Calculated properties

## isolated Y adatom on W(100)
r2SCAN+rVV10 results
remark: the program warned about an electronic state; the slab's magnetism may be an artefact
d_min(adatom–W) at the lowest-energy adsorption site: 2.97 angstrom
zad − z_top(clean) at the lowest-energy site: 1.90 angstrom
net atomic charge from Bader analysis at the most stable site: 1.18 e
adatom local spin magnetic moment, magnitude, by Hirshfeld analysis at the energetically most favourable site: 0.11 Bohr magnetons